First-principles data

| crystal | space group | theory | result | measured |
|---|---|---|---|---|
| CuHgSCl | Pmma | r2SCAN+rVV10 | crystal density 6.23 g/cm³; energy above the convex hull of competing phases 16 meV per atom; cohesion energy 2.81 eV atom⁻¹ | CuHgSCl (orthorhombic): density 6.16 g/cm³ (298 K, experimental density) |
| Zr2Re12P7 | P-6 | GGA-PBEsol | crystal density 14.51 g/cm³; total DOS at the Fermi energy 0.76 per eV per atom | - |
| Hf9Ca4Li2N14 | P-3m1, no. 164 | r²SCAN | crystal density 9.41 g/cm³; energy above the convex hull of competing phases 6 meV per atom; cohesion energy 6.45 eV atom⁻¹; total DOS at the Fermi energy 0.15 per eV per atom | - |
| LuSiB3O8 | Pna2_1, no. 33 | r²SCAN | crystal density 4.99 g/cm³; energy above the convex hull of competing phases 22 meV per atom; cohesion energy 6.82 eV atom⁻¹ | - |
| CaLiSb | P-62m, no. 189 | r²SCAN | crystal density 3.72 g/cm³; cohesion energy 3.17 eV atom⁻¹ | - |
| half-Heusler SnPtMg | - | LDA | crystal density 9.32 g/cm³; total DOS at the Fermi energy 0.42 per eV per atom | - |
| ScHfSb | I4/mmm | r²SCAN | crystal density 8.42 g/cm³; energy above the convex hull of competing phases 34 meV per atom; cohesion energy 5.05 eV atom⁻¹; total DOS at the Fermi energy 0.92 per eV per atom | - |
| Pb2K2Se3 | R3, no. 146 | r²SCAN | crystal density 5.28 g/cm³; cohesion energy 3.09 eV atom⁻¹ | - |